DFT results

zinc-blende GaAs in F-43m, (O_As–Si_Ga) defect complex, charge +1, spin 1/2, about C1 symmetry, nucleus: As with 4 Ga at 2.44 to 2.45 Å, 2.45 Å from the atom with the most spin; DD-PBE0 on HSE06 geometries (remark: this charge is never the stable one); eQV_zz/h at the ⁷⁵As nucleus 22.4 MHz; net unpaired spin inside the atomic Voronoi polyhedron 0.064 electrons